Calculations on the reaction YCl3(py)* + 3 H* (on O) → Y vacancy holding 3 H + YCl3(py)(g) (py = pyridine) at a top Y atom (originally bonded to 5 O) on bare bixbyite Y2O3(111) surface (simulation cell with a 1.94 nm² cross-section parallel to the surface) with RPBE//r2SCAN+rVV10 (remark: not checked against measurements; a state may be metastable) yield a desorption energy of the etch product of 3.75 eV.
Calculations on an extra B atom in amorphous Ta50C25N25 (relaxed from the largest voids, mean over sites) with r2SCAN (remark: not checked against measurements; a learned potential made the glass) yield a solution energy (against bulk B) of 0.04 eV.
Calculations on the La–Pb pair (neutral atoms, isolated) (lowest potential curve found, separated-atom asymptote set to zero) with scalar-relativistic MP2 (remark: not checked against measurements) yield an interaction energy (1.1 Å apart) of 251.1 eV.
With PBEsol ΔSCF on r2SCAN geometries, we obtain for an O atom (bonded to 3 Al at 1.73 to 1.90 Å; bonded to the added Al; 2.8 Å into the amorphous Al2O3 from the electrode's outer plane) at Al on Mo's site (1.0 Å outside the electrode's outer plane) in a stack of amorphous Al2O3 between Mo(110) electrodes with 6.2 more O per nm² (remark: atoms' shifts narrowly missed their lab check; one small model of the interface; the stack has a lower, rebuilt form) a core-level O 1s binding-energy shift (relative to the same atom without the defect) of 0.59 eV, an initial-state part of the O 1s shift (relative to the same atom without the defect) of 0.23 eV and a final-state (screening) part of the O 1s shift (relative to the same atom without the defect) of 0.36 eV.
With LAK on r2SCAN geometries, we obtain for an O atom (bonded to 2 In and 1 Ga; 2.59 Å from the defect) at interstitial H (charge -1; as H on metal; nearest metals In at 1.8 Å, In at 2.2 Å, Ga at 3.0 Å, Zn at 3.6 Å and In at 3.7 Å) in a-InGaZnO (In:Ga:Zn = 3:2:1) (remark: such values missed their lab check; a learned potential made the glass; usually not the lowest form at this charge; includes a lasting rearrangement of the glass) a quadrupole coupling C_Q of ¹⁷O of 5.47 MHz.
Calculations on the band of the symmetric Mo-C stretch of CH2 bonded to C and three Mo (mixed with the skeletal bend at CH2 bonded to C and three Mo; skeletal bend at Mo bonded to C and 10 Mo; one mode per cell) at the reacting site before the step Et* → CH2=CH2* + H* (earlier: Et is adsorbed alone) on pristine Mo(110) (cell covering 1.1 square nanometres) with rev-vdW-DF2 (remark: not checked against measurements) yield an infrared intensity (per cell, field normal to the surface) of 0.0 km/mol.
With B3LYP-D4/C-PCM with 12 explicit outer waters, we obtain for Sc(C3H3O4)(H2O)5²⁺ (aq) (pentagonal bipyramidal, singlet, ligand bound by 2 carboxyl O, protonated at carboxyl O; ligand, in any protonation state: malonate) a mean bond length from Sc to the ligand's carboxyl O of 2.260 Å, a mean bond length from Sc to water of 2.163 Å, a number of hydrogen bonds donated to the outer waters of 10 and a number of hydrogen bonds accepted from the outer waters of 2.
With r2SCAN, we obtain for an O atom (bonded to 3 Ga; 3.29 Å from the defect) at an O vacancy (charge +2; the missing O was bonded to 1 In and 2 Ga; nearest metals In at 2.3 Å, Ga at 2.5 Å, Ga at 2.9 Å, Ga at 3.1 Å and Ga at 3.3 Å) in amorphous In-Ga mixed oxide with a molar In-to-Ga ratio of 1:5 (remark: not checked against measurements; a learned potential made the glass; includes a lasting rearrangement of the glass; without the cell's charged background, about 0.2 eV higher per unit of positive charge; with the core hole its sign may differ) an initial-state O 1s binding-energy shift (relative to its element's mean in the defect-free film) of 0.03 eV and an initial-state O 1s binding-energy shift (relative to the same atom without the defect) of -0.03 eV.
Calculations on monolayer NbOBr2 in the NbOI2 structure (at +2% strain along the halogen-bridged axis with the other axis held, uniform polarization reversal at fixed lattice, s is the path length over all atoms) with r2SCAN+rVV10 (remark: not checked against measurements) yield a polar displacement of the metals along the metal-oxygen chain axis at s = 0.03 Å of 0.10 Å, a polar displacement of the metals along the metal-oxygen chain axis at s = 0.08 Å of 0.08 Å, a polar displacement of the metals along the metal-oxygen chain axis at s = 0.13 Å of 0.05 Å, a polar displacement of the metals along the metal-oxygen chain axis at s = 0.18 Å of 0.02 Å and a polar displacement of the metals along the metal-oxygen chain axis at s = 0.23 Å of 0.00 Å.
With PBEsol on HSE06 geometries, we obtain for Ga on Si's site next to Pt on Si's site in diamond cubic Si [Fd-3m] (charge 0, spin 1/2, about Cs symmetry, nucleus: Pt with 3 Si at 2.33 to 2.35 Å and 1 Ga at 2.50 Å, part of the defect and with the most spin) (remark: transition-metal guests' couplings missed their lab check; much of the isotropic part may be the PAW potential's error; the orbital term is left out, and may be large) an isotropic ¹⁹⁵Pt hyperfine coupling a of -102 MHz.
Calculations on Al at the coincidence boundary between Ru (0001) and TiN (001) (optimal segregation site, A = 1.01 nm² per solute, coincidence lattice of 16:11 surface meshes, azimuthal rotation 4.3°, TiN strained by 3.1% and -0.2%) with r2SCAN (remark: an idealized interface, with no sites tried inside the TiN) yield a shortest Al-Ru distance from the solute of 2.50 Å, a shortest Al-N distance from the solute of 2.84 Å, a shortest Al-Ti distance from the solute of 2.86 Å, a Bader charge of the Al solute of 1.72 e and a Voronoi volume of the Al solute of 14.0 Å³.
With RPBE on r2SCAN geometries, we obtain for Y diffusion by exchange with a vacancy in AlRu [Pm-3m] (substitutional on the Ru site, paired with V_Ru) (remark: the same calculation in r2SCAN missed its lab check; an upper bound) an activation energy of diffusion at a fixed vacancy concentration of 1.81 eV.
Calculations on the reaction AlMe2* → AlMe* + Me* (further dissociation; following AlMe3 → AlMe2* + Me*; the grafted Al is bonded to three Co of the surface) on pristine Co(0001) surface (cell cross-section 0.84 nm² parallel to the surface) with RPBE//r2SCAN+rVV10 (remark: not checked against measurements) yield an activation barrier (largest rise from a minimum to a saddle) of 0.26 eV and a reverse barrier of 0.47 eV.
Calculations on one Rh atom filling a monovacancy 2.2 Å beneath the W(110) surface with RPBE on rescaled rev-vdW-DF2 geometries (remark: the same calculation in rev-vdW-DF2 missed its lab check on pure metals) yield a substitution energy (Rh taken from solid Rh, W returned to solid W) of 0.78 eV and a segregation energy (from the like site 4.4 Å deep, negative if this site is favored) of -0.03 eV.
Calculations on the Fe_Al defect in wurtzite AlN [P6_3mc] (charge 0, spin 5/2, about C3v symmetry, nucleus: N with 3 Al at 1.88 Å and 1 Fe at 1.97 Å, 1.97 Å from the atom with the most spin) with HSE06 yield a principal ¹⁴N hyperfine value (smallest in size) of 3.20 MHz, a principal ¹⁴N hyperfine value (middle in size) of 3.20 MHz, a principal ¹⁴N hyperfine value (largest in size) of 5.96 MHz and a core-polarization part of the isotropic ¹⁴N hyperfine coupling of -1.59 MHz.
Calculations on the etch step (*O)2SiF2 + Cl(g) → (*O)SiClF2 + *O• (Cl• breaking the Si-O back bond, from the Si side; once the site has reacted with 1 HF) on α-cristobalite SiO2(101) with 4.9 F per nm² (1.63 nm² cell) with transition-state theory on HSE06-D3(BJ)//r2SCAN+rVV10 (remark: this method missed its lab check on barriers; semilocal DFT tends to lower or remove radicals' barriers; without the halogen atom's spin-orbit coupling) yield a log10 of the rate of crossing the barrier in s⁻¹ (from the gas at 1 Torr, per free site, 25 °C) of -20.5, a log10 of the rate of crossing the barrier in s⁻¹ (from the gas at 1 Torr, per free site, 250 °C) of -9.8 and a log10 of the rate of crossing the barrier in s⁻¹ (from the gas at 1 Torr, per free site, 600 °C) of -4.0.
With optB86b-vdW, we obtain for a bilayer of GaSe-type GaInSe2 (Se-In-Ga-Se from the bottom) on SnSe2 midway between AbC AbbA and AbC BccB stacking (sites lettered from the bottom, anions in capitals, strained to a common lattice) (remark: not checked against measurements; sensitive to the choice of valence shells) an energy relative to AbC AbbA stacking of 21.77 meV per unit cell and an interlayer spacing between the facing atomic planes of 3.166 Å.
Calculations on Si3Ge (P-4m2) with Ga on 1.56% of the Ge sites (1.9×10²⁰ cm⁻³) (ordered alloy, periodic array of neutral dopants, at the undoped r2SCAN lattice, no spin-orbit coupling) with LAK on r2SCAN geometries (remark: not checked against measurements) yield an energy of the conduction valley at 0.33 of the way from Γ to Z relative to the band edge (undoped host) of 0.156 eV and a change on doping in the energy of the conduction valley at 0.33 of the way from Γ to Z relative to the band edge of -0.003 eV.
With r2SCAN on HSE06 geometries, we obtain for the N_O–Y_Hf complex in monoclinic HfO2 [P2_1/c] (charge -1, spin 1/2, on the O site with 4 Hf at a mean 2.20 Å, about C1 symmetry, nucleus: O with 2 Hf at 2.00 to 2.08 Å and 1 Y at 2.16 Å, 2.67 Å from the atom with the most spin) (remark: this charge is never the stable one) a quadrupole coupling eQVzz/h of ¹⁷O of -1.01 MHz and a net spin on the atom (in its Voronoi cell) of 0.027 electrons.
With r2SCAN+rVV10, we obtain for the reaction Co(CO)3(NO) → Co(CO)2(NO)* + CO (neutral ligand's displacement) on β-Si3N4(0001) with 6.0 NH2 and 6.0 NH per nm² (1.50 nm² cell) (remark: not checked against measurements) an adsorption energy before reaction (negative if bound) of -0.43 eV, a reaction energy (from the separated reactants to the separated products) of 0.30 eV, a reaction energy (from the separated reactants to the adsorbed products, before desorption) of 0.04 eV and a desorption energy of the gaseous product of 0.26 eV.
With r2SCAN+rVV10, we obtain for a lone nitrogen adatom on monolayer MoTe2 (remark: not checked against measurements; one such structure, met by chance) an adsorption energy from the free atom, once it has entered or rearranged the surface of -2.887 eV.
Calculations on extra O atom at an interstitial site near the amorphous SiO2/amorphous InGaZnO4 interface (4.7 Å inside amorphous InGaZnO4 from interface 1, 1×Ga + 1×In + 1×O bonding in charge state +2, 2×Ga + 2×In in charge state -2) with TASK (remark: one site in one model; includes a wider rearrangement of the stack; the defect moves or rebonds away from this site; not converged with the cell's size; its depth differs with its charge; the same calculation in HSE06 missed its lab check) yield an effective correlation energy U (charge 0) of 1.43 eV.
Calculations on an ordered monolayer of the carboxylic acid C9H18O2 (R-COOH → RCOO* + ½ H2, R = octyl) on bare Mo2N(001) in its β phase (coverage 5.54 molecules nm⁻², 1 per surface cell) with rev-vdW-DF2 (remark: this kind of calculation missed its lab check; r2SCAN+rVV10's magnetism here may be an artefact; such tilts were far too large) yield a tilt of the tails from the surface normal of 23 degrees.
With LC-ωPBE-D3(BJ)/SMD//B3LYP-D4, we obtain for Si-H bond oxidation by H2O2 with HF in aqueous solution, SiH(GeH3)2-H cluster model of SiGe (extra explicit H2O: 3, etchant: 1 M and preassociated, oxidation: multistep) (remark: this method missed its lab check) a Gibbs energy barrier at 25 °C (largest rise from the reactants or any minimum reached first) of 164.5 kJ/mol and a log10 of the Eyring rate per bond in s⁻¹ (25 °C, 1 mol/L of preassociated etchant) of -16.0.